rhodium interstitial in amorphous CaMgSi₂O₆, defect charge -1, E_F at mid-gap, mean over cells (lowest-energy site in each) by r2SCAN+rVV10 on r2SCAN geometries (remark: not checked against measurements; a learned potential made the glass) => heat of solution relative to bulk Rh 3.43 eV, solution energy (atomic Rh reference) -2.36 eV
lithium interstitial in amorphous Ni₅₀Ta₅₀, relaxed from the largest voids, site-averaged by RPBE on r2SCAN geometries (remark: not checked against measurements; a learned potential made the glass) => heat of solution relative to bulk Li 1.10 eV, solution energy at the transition state of the lowest-barrier hop (bulk Li reference) 2.21 eV
Ni2Si in Pnma, Hf on Si's site, rich limits set by the pure elements or spontaneous vacancies, ignoring other compounds by DFT (r2SCAN) (remark: not checked against measurements) => defect formation energy of dissolved Hf, Ni-rich chemical potentials, bulk Hf reference -0.55 eV, defect formation energy of dissolved Hf, Si-rich chemical potentials, bulk Hf reference 1.03 eV
NiSi in Pnma, Os on the Si site (Os_Si) by optB86b-vdW on r2SCAN geometries (remark: not checked against measurements) => defect formation energy of dissolved Os, chemical potentials fixed by bulk Os and bulk Si 3.09 eV
WN in Pm3̄m, Ga at an interstitial site (Gaᵢ) by DFT (r2SCAN) (remark: not checked against measurements) => heat of solution of Ga from bulk gallium 1.34 eV
a-HfAl₂O₅, one Kr atom, at the minimum-energy site of one simulation cell, centre 2.09 Å from the closest atom of the guest-free glass, closest contact Kr···O = 2.62 Å by PBE0-D3(BJ) on r2SCAN+rVV10 geometries (remark: not checked against measurements; a learned potential made the glass; bonds of the glass change) => incorporation energy E_inc (free-gas reference, negative means bound) 2.58 eV
nickel interstitial in amorphous Al₂SiO₅, defect charge +3, E_F at mid-gap, mean over cells (lowest-energy site in each) by DD-PBE0 on r2SCAN geometries (remark: not checked against measurements; a learned potential made the glass; an electronic state is unsure) => solution energy (atomic Ni reference) 0.40 eV
an extra Zn atom in amorphous Zr2Al2O7, charge +1, Fermi level at mid-gap, mean over cells' lowest sites by r2SCAN+rVV10 on r2SCAN geometries (remark: not checked against measurements; a learned potential made the glass; charge or spin leaves the guest in some cells) => heat of solution relative to bulk Zn 0.94 eV, solution energy (atomic Zn reference) -0.74 eV